Computed values

* AsNbPTa(100) (Imm2), 8.3 Å film: SevenNet-0 (machine-learned potential) E$_{surf}$ 1.92 J/m2